Simulation summary

| Formula | Case | Functional | Remark | Result |
|---|---|---|---|---|
| OH/H-terminated AlN(10-10) (one OH on each surface Al, one H on each surface N) | band of the antisymmetric C-H stretch of CH3 bonded to N (the lower in wavenumber of 2 such; 5 modes per cell) at the reacting site after the step O-H* + Hf(NMe2)4 → O-Hf(NMe2)3* + HNMe2, supercell cross-section 0.9 nm² | rev-vdW-DF2 | the product may have lower forms | average bond length for the stretching mode 1.112 Å |
| alpha-cristobalite SiO₂ (101) surface carrying 4.9 × 10¹⁴ single silanols/cm² | band of the O-H stretch of weakly hydrogen-bonded OH bonded to Si (the higher in wavenumber of 2 such; 2 modes per cell) at the reacting site before the step O-H* + SiMe3(OEt) → O-SiMe2(OEt)* + CH4, supercell cross-section 1.6 nm² | r²SCAN+rVV10 | - | average bond length for the stretching mode 0.964 Å; longitudinal interatomic force constant (Cartesian IFC) of the bond 48.9 eV/Å²; H···O hydrogen-bond length 2.55 Å |
| clean Si(001)-2×1 | band of the Ge-N stretch of NH2 bonded to Ge (mixed with the wag of NH2 bonded to Ge; one mode per cell) at the reacting site after the step NH3(g) → NH2* + H* (at neighbouring atoms of two dimers in one row (bare Ge and bare Ge)), 2.4 nm² cell | PBEsol | the product may have lower forms | average bond length for the stretching mode 1.864 Å |
| Ru(0001), with a quarter layer of O in hcp hollows (2×2) | band of the C-H stretch of CH bonded to two C and two Ru (one mode per cell) at the reacting site after the step RuCp2 → C10H9Ru* + H* (RuCp2 dissociates at a C-H bond of a ring), supercell cross-section 1.0 nm² | rev-vdW-DF2 | the product may have lower forms | average bond length for the stretching mode 1.101 Å |
| OH-terminated amorphous InGaZnO₄ (6.9 OH nm⁻²) | band of the O-H stretch of hydrogen-bonded OH bonded to two Zn (one mode per cell) at the reacting site after the step O-H* + WF6 → O-WF5* + HF, supercell cross-section 1.2 nm² | r²SCAN+rVV10 | one small patch, and a learned potential made the glass; the product may have lower forms | average bond length for the stretching mode 0.967 Å; longitudinal interatomic force constant (Cartesian IFC) of the bond 47.2 eV/Å²; H···F hydrogen-bond length 1.93 Å |
| β-Si3N4(0001) with 6.0 NH2 and 6.0 NH per nm² | band of the symmetric N-H stretch of weakly hydrogen-bonded NH2 bonded to Si (one mode per cell) at the reacting site before the step N-HfCl(NH2)2* + NH3 → N-Hf(NH2)3* + HCl (earlier: HfCl4 binds at N-H and loses Cl as HCl, then NH3 replaces the grafted group's Cl with NH2, releasing HCl (twice)), 1.5 nm² cell | PBEsol | - | average bond length for the stretching mode 1.022 Å |
| H-passivated Ge(111) surface with one H bonded to each top-layer Ge | band of the antisymmetric Mo-O stretch of O bonded to Mo (one mode per cell) at the reacting site after the step Ge-H* + MoO2Cl2 → Ge-MoO2Cl* + HCl, supercell cross-section 1.2 nm² | rev-vdW-DF2 | the product may have lower forms | average bond length for the stretching mode 1.700 Å |
| OH-terminated amorphous HfO₂ (6.7 OH nm⁻²) | band of the O-H stretch of OH bonded to two Hf (one mode per cell) at the reacting site before the step O-H* + SiMe3(NMe2) → O-SiMe3* + HNMe2, supercell cross-section 1.2 nm² | r²SCAN+rVV10 | one small patch, and a learned potential made the glass | average bond length for the stretching mode 0.958 Å; longitudinal interatomic force constant (Cartesian IFC) of the bond 51.0 eV/Å² |
| Si₀.₅Ge₀.₅(100) with every dimer's Si capped by OH and its Ge by H, the OH groups on alternate sides of the row | band of the Si-O stretch of OH bonded to Si (mixed with the bend of OH bonded to Si; motion of the slab's own bonds; the lower in wavenumber of 2 such; 3 modes per cell) at the reacting site before the step O-H* + HfCl4 → O-HfCl3* + HCl, supercell cross-section 1.2 nm² | r²SCAN+rVV10 | one random arrangement of the alloy | average bond length for the stretching mode 1.660 Å; longitudinal interatomic force constant (Cartesian IFC) of the bond 24.3 eV/Å²; contrib. of named motion to band 54 % |
| bare Mo(110) | band of the Si-C stretch of CH3 bonded to Si (one mode per cell) at the reacting site before the step F* + SiMe3* → SiMe3F (earlier: SiMe3F dissociates at its bond to F), 1.1 nm² cell | PBEsol | - | average bond length for the stretching mode 1.897 Å |